At the r2SCAN+rVV10 level, cubic Ca<sub>4</sub>P<sub>2</sub>Te (Fd-3m, No. 227) shows an average Bader volume of Ca of 16.4 Å^3, an average Bader volume of P of 47.9 Å^3 and an average Bader volume of Te of 70.4 Å^3.

At the r2SCAN level, Nd4GaSbS9 (Aea2) shows a CBM effective mass of 1.90 m_e.

According to r2SCAN+rVV10, rhombohedral Cs<sub>3</sub>K<sub>2</sub>AuBi<sub>2</sub> (R-3m, No. 166) has an average volume per atom of 42 Å³ per atom.

According to r2SCAN+U, tetragonal Rb<sub>2</sub>PbCuF<sub>6</sub> (I4/m, No. 87) has a hull distance of 37 meV per atom, a density of 5.36 g/cm^3 and a formation energy per atom including spin-orbit coupling of -2.498 eV atom⁻¹.

At the r2SCAN level, monoclinic La<sub>4</sub>Ni<sub>2</sub>Ag<sub>5</sub> (P2/m, No. 10) shows a mean net atomic charge of La from Bader analysis of 1.37 e, a mean net atomic charge of Ni from Bader analysis of -0.91 e and a mean net atomic charge of Ag from Bader analysis of -0.74 e.

At the r2SCAN level, trigonal BaPdV<sub>2</sub>O<sub>8</sub> (P-3, No. 147) shows an energy separation between the two highest valence bands of 0.10 eV.

At the r2SCAN+rVV10 level, trigonal CsK<sub>3</sub>Na<sub>2</sub>Sb<sub>2</sub> (P3m1, No. 156) shows an enthalpy of formation of -0.6 eV atom⁻¹.

At the r2SCAN level, tetragonal Hf<sub>2</sub>ZrPd<sub>3</sub> (P4/mmm, No. 123) shows an enthalpy of formation of -0.6 eV atom⁻¹.

According to r2SCAN+U, rhombohedral MnTi<sub>3</sub>(PO<sub>4</sub>)<sub>6</sub> (R3, No. 146) has an average Bader volume of Mn of 6.5 Å^3, an average Bader volume of Ti of 6.7 Å^3, an average Bader volume of P of 2.8 Å^3 and an average Bader volume of O of 15.9 Å^3.

According to r2SCAN, tetragonal MnNiGa<sub>2</sub> (P4/mmm, No. 123) has a Ga 4p PDOS per atom integrated over occupied states of 2.5 and an E<sub>F</sub>-referenced center of mass of the occupied Ga 4p partial DOS of -4.40 eV.

According to HSE06, PtF4 (P2/c) has a computed smallest direct band-gap energy E<sub>g</sub>,dir of 3.74 eV, a computed energy gap including spin-orbit interaction of 3.63 eV and a computed minimum direct band gap with spin-orbit coupling of 3.78 eV.

According to r2SCAN+rVV10, triclinic C<sub>10</sub>H<sub>12</sub>N<sub>4</sub>O<sub>5</sub> (P-1, No. 2) has a mean net atomic charge of C from Bader analysis of 0.74 e, a mean net atomic charge of H from Bader analysis of 0.36 e, a mean net atomic charge of O from Bader analysis of -1.27 e and a mean net atomic charge of N from Bader analysis of -1.36 e.